{"compound": "OH/NH-terminated β-Si₃N₄(0001) (6.0 OH/nm², 6.0 NH/nm²)", "system": "etch step (*N)2(*NH)Si(OH) + HF(g) + HF(g) → (*N)2(*NH)SiF + HF(g) + H2O(g) (HF replacing OH, with a second HF as the proton's relay), 1.50 nm² surface cell", "method": "HSE06-D3(BJ)//r2SCAN+rVV10", "remark": "one edge is a state of the slab's back; the surface is metastable, as it has a lower form", "calculated electronic gap of the starting thin slab model, counting surface states [eV]": 5.02, "highest occupied orbital energy of the initial slab on the absolute vacuum scale [eV]": -7.26, "lowest unoccupied level of the slab relative to the vacuum level before reaction [eV]": -2.24, "calculated Eg (thin slab with surface states, after the step, any gaseous product desorbed) [eV]": 5.01, "highest occupied energy level of the slab relative to vacuum after the reaction step and removal of any gaseous product [eV]": -7.22, "position of the slab's lowest empty electronic level after the step and loss of any gaseous product (vacuum level set to zero) [eV]": -2.21}